the gas-phase reaction Fe(CO)4(NMe3) → Fe(CO)3(NMe3) + CO / r2SCAN-D4//PBE0-D3(BJ) (remark: this method missed its lab check; a ground state's spin is unsure) / bond dissociation enthalpy (BDE) at 298 K: 145.3 kJ/mol